Calculated properties

Task: estimate the result of a mean-field microkinetic model on r²SCAN+rVV10//rev-vdW-DF2 (worse than guessing on published processes) for thermal Co ALD on Co(0001) using Co(Me-amd)2 followed by HCHO (doses: 10 Pa for 2 s then 100 Pa for 10 s, with 5 s purges, Me-amd: N,N'-dimethylacetamidinate) (remark: this model missed its lab check; the model has no sink for the precursor's carbon, so any that stays limits growth; the precursor may be bound too weakly, as this method favours another spin; saturation is unsure, as dense layers rebuild the surface; no growth of Co, with solid C favoured; that may be false, as this functional puts deposition too far uphill).
Answer: net Co loading per cycle at T = 100 °C 0.00 atoms/nm², net Co loading per cycle at T = 200 °C 0.00 atoms/nm², net Co loading per cycle at T = 300 °C 0.00 atoms/nm² and net Co loading per cycle at T = 400 °C 0.062 atoms/nm²

Q: What does a mean-field microkinetic model on rev-vdW-DF2 (worse than guessing on published processes) give for thermal ALD of CoSi2 on Co/Si-terminated CoSi2(110) using Co(acac)2 followed by SiH2Cl2 (doses: 10 Pa for 2 s then 100 Pa for 10 s, with 5 s purges, acac: acetylacetonate) (remark: this model missed its lab check; the model has no sink for the precursor's carbon, so any that stays limits growth; some by-products' volatility is assumed; saturation is unsure, as dense layers rebuild the surface; no growth of CoSi2, with solid C favoured; that may be false, as this functional puts deposition too far uphill; not yet steady)?
A: The net Co loading per cycle at T = 100 °C is 0.0098 atoms/nm², the net Si loading per cycle at T = 100 °C is 0.020 atoms/nm², the net Co loading per cycle at T = 200 °C is 0.00 atoms/nm², the net Si loading per cycle at T = 200 °C is 0.00 atoms/nm², the net Co loading per cycle at T = 300 °C is 0.00 atoms/nm² and the net Si loading per cycle at T = 300 °C is 0.0087 atoms/nm².